crystal, case, method, remark, Ti 2p core-level shift relative to the same atom in the defect-free structure [eV]
amorphous HfO2 between Ti3AlC(001) electrodes, "Ti atom (bonded to 1 C at 2.15 Å, 2 O at 2.22 to 2.28 Å and 2 Al at 2.93 to 3.14 Å; bonded to the added O; in the electrode's outer plane) at interstitial O (1.2 Å outside the electrode's outer plane) in a stack", r2SCAN ΔSCF, atoms' shifts narrowly missed their lab check; one small model of the interface; includes a wider rearrangement of the stack; the stack's own moments are left out, 0.32